the gas-phase dissociation GeCpCl3 → GeCpCl2 + Cl was studied in ωB97M-V//ωB97X-D3(BJ) (remark: not checked against measurements), where its bond dissociation energy at 0 K equals 3.94 eV.

Within B2GP-PLYP-D3(BJ)//ωB97X-D3(BJ), the gas-phase dissociation ReO2(NH2) → ReO(NH2) + O (remark: not checked against measurements) is found to have a bond dissociation energy at 0 K of 7.45 eV.

the removal of PF3 from gaseous Co(PF3)3 to leave Co(PF3)2 was studied in ωB97M-V//ωB97X-D3(BJ) (remark: not checked against measurements; the double hybrid and the other functionals disagree), where its bond dissociation energy at 0 K equals 1.43 eV.

Within PBE0-D3(BJ)//ωB97X-D3(BJ), the gas-phase dissociation InMe(NH2)2 → InMe(NH2) + NH2 (remark: not checked against measurements) is found to have a bond dissociation energy at 0 K of 3.01 eV.

Within PBE0-D3(BJ)//ωB97X-D3(BJ), the gas-phase dissociation WO2(OEt)2 → WO(OEt)2 + O (remark: not checked against measurements) is found to have a bond dissociation energy at 0 K of 6.92 eV.

Within ωB97M-V//ωB97X-D3(BJ), the gas-phase dissociation Mo(allyl)(CO)2 → Mo(allyl)(CO) + CO (remark: not checked against measurements; a ground state's spin is unsure) is found to have a bond dissociation energy at 0 K of 1.65 eV.

the gas-phase dissociation SnFI → SnF + I was studied in B2GP-PLYP-D3(BJ)//ωB97X-D3(BJ) (remark: not checked against measurements), where its bond dissociation energy at 0 K equals 2.85 eV.

the gas-phase dissociation CF3C≡CF → C3F3 + F (parent molecule: tetrafluoropropyne) was studied in PBE0-D3(BJ)//ωB97X-D3(BJ) (remark: not checked against measurements), where its bond dissociation energy at 0 K equals 4.69 eV.

Within B2GP-PLYP-D3(BJ)//ωB97X-D3(BJ), the gas-phase dissociation ZnEt2(PMe3) → ZnEt(PMe3) + C2H5 (remark: not checked against measurements) is found to have a bond dissociation energy at 0 K of 2.80 eV.

Within PBE0-D3(BJ)//ωB97X-D3(BJ), the gas-phase dissociation GaMe2(OH) → GaMe(OH) + CH3 (remark: not checked against measurements) is found to have a bond dissociation energy at 0 K of 3.07 eV.

the CF2SO2OH + F channel of gas-phase CF3SO3H dissociation (parent molecule: trifluoromethanesulfonic acid) was studied in B2GP-PLYP-D3(BJ)//ωB97X-D3(BJ) (remark: not checked against measurements), where its bond dissociation energy at 0 K equals 5.12 eV.

the gas-phase dissociation GaMeI2 → GaI2 + CH3 was studied in PBE0-D3(BJ)//ωB97X-D3(BJ) (remark: not checked against measurements), where its bond dissociation energy at 0 K equals 2.87 eV.

Within PBE0-D3(BJ)//ωB97X-D3(BJ), the gas-phase dissociation SeI → Se + I (remark: not checked against measurements) is found to have a bond dissociation energy at 0 K of 2.13 eV.

Within PBE0-D3(BJ)//ωB97X-D3(BJ), the gas-phase dissociation PhCHO → C7H5O (SMILES O=[C]c1ccccc1) + H (parent molecule: benzaldehyde) (remark: not checked against measurements) is found to have a bond dissociation energy at 0 K of 3.73 eV.

the removal of PF3 from gaseous Ru(CO)(PF3) to leave Ru(CO) was studied in PBE0-D3(BJ)//ωB97X-D3(BJ) (remark: not checked against measurements; a ground state's spin is unsure), where its bond dissociation energy at 0 K equals 1.67 eV.

the GeF2Br + F channel of gas-phase GeF3Br dissociation was studied in ωB97M-V//ωB97X-D3(BJ) (remark: not checked against measurements), where its bond dissociation energy at 0 K equals 5.11 eV.

Within r²SCAN-D4//ωB97X-D3(BJ), the gas-phase dissociation SiH(vinyl) → SiH + C2H3 (remark: not checked against measurements) is found to have a bond dissociation energy at 0 K of 3.38 eV.

the gas-phase dissociation Nb(NtBu)(NEt2)2 → Nb(NEt2)2 + NtBu was studied in r²SCAN-D4//ωB97X-D3(BJ) (remark: not checked against measurements), where its bond dissociation energy at 0 K equals 5.18 eV.

Within r²SCAN-D4//ωB97X-D3(BJ), the gas-phase dissociation Zr(OMe)4 → Zr(OMe)3 + OCH3 (remark: not checked against measurements) is found to have a bond dissociation energy at 0 K of 4.60 eV.

Within PBE0-D3(BJ)//ωB97X-D3(BJ), the gas-phase dissociation SnCl3(StBu) → SnCl2(StBu) + Cl (remark: not checked against measurements) is found to have a bond dissociation energy at 0 K of 3.53 eV.

the gas-phase dissociation Ti(NHMe)4 → Ti(NHMe)3 + NHMe was studied in B2GP-PLYP-D3(BJ)//ωB97X-D3(BJ) (remark: not checked against measurements), where its bond dissociation energy at 0 K equals 3.65 eV.

the gas-phase dissociation ZnMe(O2CH) → Zn(O2CH) + CH3 was studied in ωB97M-V//ωB97X-D3(BJ) (remark: not checked against measurements), where its bond dissociation energy at 0 K equals 3.16 eV.

Within B2GP-PLYP-D3(BJ)//ωB97X-D3(BJ), the removal of SiH3O from gaseous SiCl3(OSiH3) to leave SiCl3 (remark: not checked against measurements) is found to have a bond dissociation energy at 0 K of 5.82 eV.

the gas-phase dissociation NbO(OMe)2 → NbO(OMe) + OCH3 was studied in B2GP-PLYP-D3(BJ)//ωB97X-D3(BJ) (remark: not checked against measurements), where its bond dissociation energy at 0 K equals 4.99 eV.